Computed values

In experiments on Bi2GeO5 (orthorhombic, Cmc21), the optical gap is 3.35 eV (powder, nanostructure, from absorption edge near 370 nm, nanosheet microflowers, UV-vis diffuse reflectance). Bi2GeO5 (Cmc21) was studied in hybrid DFT (HSE06), where its calculated band gap equals 3.76 eV.
Within r²SCANh, SrY2TiO6 (#4) is found to have a calculated band gap of 4.75 eV.